Computed values

r²SCAN run on LaRh2SnSb (P4/nmm, no. 129) finished: density of states at the Fermi level = 0.53 per eV per atom
r²SCAN run on Pd4PtCu5 (P4/mmm, no. 123) finished: density of states at the Fermi level = 0.68 per eV per atom
r²SCAN run on Ag5Al3 (Pmm2, no. 25) finished: density of states at the Fermi level = 0.30 per eV per atom
r²SCAN run on YInSn2 (I4/mmm) finished: density of states at the Fermi level = 0.37 per eV per atom
r²SCAN run on Sc4PtAu3 (Pmm2, no. 25) finished: density of states at the Fermi level = 0.75 per eV per atom
r²SCAN+U run on BiMn7O12 (Cm) finished: density of states at the Fermi level = 0.13 per eV per atom
r²SCAN run on Zr5PdSb3 (P63/mcm) finished: density of states at the Fermi level = 0.60 per eV per atom
r²SCAN run on La3Ag2Zn3 (Cmcm, no. 63) finished: density of states at the Fermi level = 0.97 per eV per atom